{"compound": "Y2NiZn", "space_group": "P4/mmm", "method": "DFT-LDA", "density of states within about 0.2 eV of the Fermi energy [states/eV per atom]": 0.618, "mean magnitude of the group velocity on the Fermi surface [10⁵ m/s]": 4.576}